Formula, System, Method, Remark, Shift in Hf 4f core-electron binding energy (CEBE) on going from HfF4 gas (vacuum-level zero) to the solid (Fermi-level zero) [eV]
TiN(001)–monoclinic HfO2(010)–TiN(001) sandwich structure, Hf atom (bonded to 6 O at 2.02 to 2.22 Å and 1 N at 2.59 Å; bonded to the added O; 2.6 Å into the monoclinic HfO2(010) from the electrode's outer plane) at interstitial O (2.1 Å into the monoclinic HfO2(010) from the electrode's outer plane) in a stack, r²SCAN ΔSCF, "atoms' shifts narrowly missed their lab check; one small model of the interface; the stack has a lower, rebuilt form; includes a wider rearrangement of the stack; atoms move off their sites; a final state screened by an electron from the metal, up to 1 eV under the poorly screened one; the oxide's binding energies are probably too high", -8.05